Calculated properties

r2SCAN run on AgAuLa₂Sn₂ [P3m1] finished: G-modulus = 36.6 GPa, Young's modulus = 93.6 GPa, Poisson's ratio = 0.28, volumetric mass density = 8.55 g/cm3, bulk modulus of elasticity = 65.7 GPa, universal elastic anisotropy index = 0.67
r2SCAN run on CrFeZr [Amm2] finished: (ρλ)_max (worst transport axis) = 35.3 ×10⁻¹⁶ Ω m², spin polarization of the current = -9 %